Simulation summary

formula  space group  case  functional  N(E) within ~0.2 eV of EF [states/eV per atom]  strain-induced change in total energy [meV per atom]  uniaxial normal stress (compression negative) [GPa]
PdSn4  Ccce, orthorhombic  uniaxial [001] strain of -1.5%  DFT (PBEsol)  0.354  1.496  -1.184